Simulation summary

According to DFT (PBEsol), the (001) surface of rock-salt KBr in Fm-3m (16.4 Å film) has a calculated minimum direct band gap of 4.375 eV. In the lab, bulk KBr (rock salt, Fm-3m) shows a band gap of 7.4 eV (mostly low-temperature values).

At the DFT-LDA level, tetragonal NaAlSe2 in No. 140 shows a calculated minimum direct band gap of 2.288 eV.